First-principles data

| Formula | Space group | System | Method | Remark | Result |
|---|---|---|---|---|---|
| an extra He atom in amorphous WN | - | in one cell, at the most stable site, with nearby atoms N 2.33, N 2.38, N 2.39, N 2.41, N 2.42, N 2.42, N 2.48, W 2.69, W 2.87, W 2.89, W 2.94, W 2.96, W 3.21, W 3.22 Å away, without zero-point energy | RPBE on rescaled r2SCAN geometries | not checked against measurements; a learned potential made the glass | solution energy at the most stable site (per atom, from He gas) 1.09 eV |
| reaction Ir(C2H4)2(Cp)* → Ir(C2H4)2* + (Cp)* on Ir(211) precovered with 5.5 H per nm² | - | in-plane cell area 1.82 nm² | harmonic transition-state theory on RPBE//rev-vdW-DF2 | the barrier may be far too high, as the path may not begin at the reactant's lowest pose; may be too fast, as any rise to the separated fragments isn't counted | log10 of the reaction probability per collision from the gas (300 °C, if the layer doesn't block it) -17.9 |
| chlorine-terminated silicon (100) in the 2×1 reconstruction (one Cl at each end of every dimer) | - | one impact of a neutral 75 eV Ar atom, incidence angle 0° from the normal, aiming point displaced 0.1 Å from the centre of the widest gap between the outermost atoms, closest approach of the incident line 1.90 Å to Si 1.2 Å down and 0.15 Å to Si 2.5 Å down from the top, substrate temperature 0 K, depths taken below the uppermost host atom, with negative values above it | r2SCAN molecular dynamics | one trajectory, not a mean | kinetic energy of the slab (at 523.4 fs) 2.93 eV |
| gas-phase protolysis Rh(acac)(cod) + CH3CH(CH3)OH → Rh(CH3CH(CH3)O)(cod) + Hacac | - | Hacac: acetylacetone (enol), acac: acetylacetonate, cod: 1,5-cyclooctadiene | ωB97X-D3(BJ) | - | Rh-O distance (new bond in the first product) 1.97 Å; Rh-O Mayer bond order (new bond in the first product) 0.61; Hirshfeld charge on the Rh in the first product 0.33 e; H-O distance (new bond in the second product) 1.01 Å; H-O Mayer bond order (new bond in the second product) 0.86 |
| adsorbate-free Ta(110) surface | - | ordered monolayer of the thiol C12H10S (R-SH → RS* + ½ H2, R = biphenyl-4-yl), areal density 3.72 nm⁻², 2-molecule supercell | r2SCAN+rVV10 on rev-vdW-DF2 geometries | not checked against measurements | work function of the uncoated surface 5.00 eV |
| bcc Mo(110) / Mo-terminated A15 Mo3Si(001) junction | - | bottom-up sequence, lattice matching 20:6 (surface cells), largest strain 2%, in-plane rotation of close-packed rows 10° per successive crystal | r²SCAN | an idealized interface; a layer is distorted or partly rebuilt | shortest Mo-Si distance (between the lower Mo and the upper Mo3Si) 2.52 Å; shortest Mo-Mo distance (between the lower Mo and the upper Mo3Si) 2.55 Å |
| HfO<sub>2</sub>(-111) (monoclinic, hydroxylated, 2.3 terminal OH nm⁻² + 2.3 bridging OH nm⁻²) | - | I atom (bonded to Ti, and to Hf of the surface; one of 3 alike) of intact adsorbed TiI4, areal coverage of 0.76 per square nanometer | HSE06 ΔSCF on r2SCAN+rVV10 geometries | its lab check passed, but had no case like this; a bond of the surface opens | core-level I 3d5/2 binding energy (from the vacuum level of the adsorbate-free surface, calibrated to one measured line) 624.62 eV |
| 4H-SiC | P63mc | C on Si's site next to O on C's site, 4H polytype, charge +1, spin 1/2, on the hexagonal site of C and the quasi-cubic site of Si, about Cs symmetry | HSE06 | - | net spin on all the C atoms 0.73 electrons; net spin on all the O atoms 0.02 electrons; net spin on all the Si atoms 0.25 electrons |